DFT results

Task: estimate the DFT (r2SCAN) result for tetragonal V-Ni-Al compound VNi<sub>3</sub>Al<sub>2</sub> (P4/mmm).
Answer: electric field gradient (EFG) V<sub>zz</sub> at vanadium nuclei 0.23 ×10²¹ V/m², electric field gradient asymmetry η at the vanadium nucleus 0.00, magnitude of e²qQ/h at the V site 0.288 MHz, highest NQR transition frequency for V 0.062 MHz and electric field gradient (EFG) V<sub>zz</sub> at aluminum nuclei -0.02 ×10²¹ V/m²

Q: What does hybrid DFT (HSE06) give for monoclinic Ag<sub>5</sub>SbO<sub>5</sub> (C2/m)?
A: The calculated bandgap is 0.93 eV.